Calculated properties

Q: What does DFT (r2SCAN) give for a neutral B interstitial in AuBe in P213 (32-atom cell, Be-rich) (remark: doubtful)?
A: The defect formation enthalpy ΔHf is 1.80 eV.

Q: What does DFT-PBEsol give for a neutral Cu interstitial defect in Si₅C in I-4m2 (30-atom supercell, Si-rich conditions)?
A: The defect formation enthalpy ΔHf is 0.63 eV.

Task: estimate the DFT-PBE result for a neutral N vacancy in Ta₂CN in P3m1 (36-atom host supercell, chemical potentials taken from the elemental phases).
Answer: defect formation enthalpy ΔHf 1.93 eV

Task: estimate the DFT (LDA) result for a neutral C vacancy (next to 1 Si and 3 Ta) in TaSiC₂ in P6₃mc (32-atom host supercell, chemical potentials taken from the elemental phases) (remark: doubtful: it includes the strain energy of another functional's geometry).
Answer: defect formation enthalpy ΔHf 1.20 eV

Task: estimate the MACE-MPA-0 (machine-learned potential) result for a neutral Si vacancy (next to 4 Si) in GeSi₃ in R-3m (32-atom supercell, Ge-rich conditions).
Answer: defect formation enthalpy ΔHf 2.66 eV

Q: What does PET-OMat-S (machine-learned potential) give for a neutral Hf vacancy in HfMoC in P3m1 (27-atom host supercell, chemical potentials taken from the elemental phases)?
A: The defect formation enthalpy ΔHf is 4.64 eV.

Task: estimate the DFT-PBE result for a neutral native Te interstitial in Ge₃SSeTe in Cm (in-plane strain: -1.5% biaxial, plane: (11-20), cell size: 24 atoms, μi = μi(pure element)).
Answer: defect formation enthalpy ΔHf 2.24 eV

Task: estimate the revPBE result for a neutral H interstitial in Hf2V2GeSi in P4mm (24-atom cell, from the pure elements) (remark: doubtful: it includes the strain energy of another functional's geometry).
Answer: defect formation enthalpy ΔHf -0.12 eV

Q: What does DFT-PBEsol give for a neutral In vacancy in InGaAl₂N₄ in P-42m (32-atom host supercell, chemical potentials taken from the elemental phases)?
A: The defect formation enthalpy ΔHf is 6.01 eV.

Task: estimate the r2SCAN+rVV10 result for a neutral La vacancy in CsCl-type LaHg in Pm-3m (32-atom supercell, Hg-rich conditions) (remark: doubtful: it includes the strain energy of another functional's geometry).
Answer: defect formation enthalpy ΔHf 0.65 eV

Q: What does DFT (r2SCAN) give for a neutral As-on-Te antisite defect in LaAsTe in Pnma (24-atom host supercell, chemical potentials taken from the elemental phases) (remark: doubtful: it includes the strain energy of another functional's geometry)?
A: The defect formation enthalpy ΔHf is 1.32 eV.

Q: What does DFT-PBEsol give for a neutral Si vacancy in SiGe₃ in P-4m2 (32-atom supercell, Si-rich conditions)?
A: The defect formation enthalpy ΔHf is 2.69 eV.

Task: estimate the DFT (r2SCAN) result for a neutral C vacancy in Nb₂WCN₂ in P3m1 (24-atom host supercell, chemical potentials taken from the elemental phases).
Answer: defect formation enthalpy ΔHf 3.45 eV

Task: estimate the DFT-PBE result for a neutral P vacancy in Al3N2P in Imm2 (30-atom cell, from the pure elements).
Answer: defect formation enthalpy ΔHf 2.11 eV

Q: What does DFT (LDA) give for a neutral Si vacancy in stishovite (SiO2) in P42/mnm (24-atom cell, Si-rich) (remark: doubtful: it includes the strain energy of another functional's geometry)?
A: The defect formation enthalpy ΔHf is 14.70 eV.

Task: estimate the MACE-MPA-0 (machine-learned potential) result for a neutral S-on-W antisite in a sheet of ReMoW2S8 (36-atom cell, from the pure elements).
Answer: defect formation enthalpy ΔHf 4.61 eV